Computed values

Compound; Space group; Method; Formation energy [eV per atom]
La3PbO (lanthanum lead oxide); Pm-3m; r2SCAN meta-GGA; -1.6
TlGaF6 (thallium gallium fluoride); Pmmm; optB86b-vdW; -2.2
Sm6Cu16Al7; Fm-3m; r2SCAN meta-GGA; -0.4
Ba2Pt2BBr2; I4/mmm; r2SCAN meta-GGA; -1.5